DFT results

## potassium calcium bismuth antimonide K2Ca2BiSb (P4mm)
r2SCAN+rVV10 results
hole mass (in the ab plane): 2.9 m_e
hole mass (along c): 9.5 m_e

## barium copper fluoride BaCuF5 (Imma)
DFT-r2SCAN results
electron mass (along b): 1.8 m_e

## CaPd2In2 intermetallic (P21/m)
DFT-r2SCAN results
interband ε2 (0.5 eV): 60
interband ε2 (0.75 eV): 35
interband ε2 (1 eV): 21
interband ε2 (1.25 eV): 20
interband ε2 (1.5 eV): 18
interband ε2 (2 eV): 12

## PdPt6Cu intermetallic (P4/mmm)
DFT-r2SCAN results
unscreened plasma energy of free electrons: 5.94 eV
least unscreened plasma energy over polarisations: 5.42 eV
plasmonic quality −ε1/ε2 at 633 nm: 0.99
sunlight absorbed by an opaque piece: 21 %
daylight through a 10 nm film: 19 %
width of hyperbolic range: 0.00 eV